DFT results

| Crystal | Space group | Method | Remark | Result |
|---|---|---|---|---|
| AgNi2IrO6 | R3 | r²SCAN+U | - | relative change in magnetic moment per unit volumetric strain, (dM/M)/(dV/V) 1.20; bulk modulus 152 GPa |
| orthorhombic CrF3 | Pnma | r²SCAN+U | - | computed minimum vertical gap between the valence and conduction bands 3.45 eV |
| orthorhombic Sr6Ga5 | Immm | DFT (r2SCAN) | - | ΔE_f -0.4 eV per atom |
| tetragonal Sr2MgNi3Sn4 | P-4m2 | DFT (r2SCAN) | - | second-order elastic constant C11 121 GPa; second-order elastic constant C12 32.2 GPa; second-order elastic constant C13 55.3 GPa; second-order elastic constant C33 104 GPa; second-order elastic constant C44 34.2 GPa; second-order elastic constant C66 30.4 GPa |
| trigonal AgCoScF6 | P-31c | r²SCAN+U | - | K_0 52 GPa |
| tetragonal Sc2CrIr5B2 | P4/mbm | DFT (r2SCAN) | - | second-order elastic constant C11 369 GPa; second-order elastic constant C12 180 GPa; second-order elastic constant C13 184 GPa; second-order elastic constant C33 372 GPa; second-order elastic constant C44 133 GPa; second-order elastic constant C66 128 GPa |
| Ba2NiN2 | I4/mmm | DFT (r2SCAN) | - | second-order elastic constant C11 103 GPa; second-order elastic constant C12 38.3 GPa; second-order elastic constant C13 43.8 GPa; second-order elastic constant C33 128 GPa; second-order elastic constant C44 16.6 GPa; second-order elastic constant C66 39.2 GPa |
| monoclinic Ho3Si3O10F | P2_1/c | hybrid DFT (HSE06) | 4f levels left out | computed band gap 7.0 eV |
| tetragonal Ba2Ag3InSn4 | P-4m2 | DFT (r2SCAN) | - | lightness in the CIE L*a*b* color space 76; redness (a*) -1; CIE b* -1; CIE 1976 a,b chroma 1 |
| monoclinic Fr2U3S8 | C2/m | r²SCAN+rVV10 shifted to the HSE06 gap | - | computed excess of the optical onset over the energy gap 0.00 eV; photon energy hν at the 10 per micron onset of direct absorption 0.65 eV; α_direct at λ = 589 nm 1.6 per μm; ideal solar cell efficiency for a 0.5 μm thick absorber with direct absorption only 15.4 % |
| monoclinic BaYb2Mo4O16 | C2/c | r²SCAN shifted to the HSE06 gap | - | photon energy hν at the 1 per micron onset of direct absorption 4.19 eV; computed excess of the optical onset over the energy gap 0.02 eV; photon energy hν at the 10 per micron onset of direct absorption 7.31 eV; α_direct at λ = 589 nm 0.00 per μm; ideal solar cell efficiency for a 0.5 μm thick absorber with direct absorption only 0.0 % |
| monoclinic Li2TcO3 | C2/c | hybrid DFT (HSE06) | - | computed band gap 3.1 eV |
| MnRu2Zn | P4/mmm | DFT (r2SCAN) | - | plasma energy ħω_p 4.70 eV; v_F,rms 5.10 ×10⁵ m/s; resistivity–mean free path product (ρλ) 12.5 ×10⁻¹⁶ Ω m²; plasma frequency along the direction where it is lowest 2.52 eV; highest plasma frequency ω_p in any direction 5.47 eV; ρ × λ (best axis) 9.54 ×10⁻¹⁶ Ω m² |
| tetragonal Rb2NiBr2Cl4 | I4/mmm | r²SCAN+U+rVV10 | - | mean Rb Bader volume 25.9 Å3; mean Ni Bader volume 8.8 Å3; mean Br Bader volume 32.6 Å3; mean Cl Bader volume 28.1 Å3 |
| Ba2CuSi2O7 | C2/c | DFT (r2SCAN) | - | net spin moment 0.0 μ_B/atom |
| CaY2Mg6 | P6/mmm | DFT (r2SCAN) | - | unscreened free-carrier plasma energy ħω_p 4.07 eV; lowest unscreened intraband plasma energy over electric-field directions 3.60 eV; lowest plasmon excitation energy 11.15 eV; plasmonic quality factor −ε_1/ε_2 at 633 nm 0.61; solar absorptance α_s (opaque) 32 %; luminous transmittance T_lum for a 10 nm thin film 36 % |